{"compound": "half-Heusler TiPtSn", "space_group": "F-43m", "system": "at 300 K", "method": "DFT-r2SCAN", "third-order force as a percentage of the second-order force for classical thermal displacements": 15, "four-phonon share of heat-carrying phonon scattering in per cent": 4, "wave-like tunneling share of κ_L in percent": 0.00}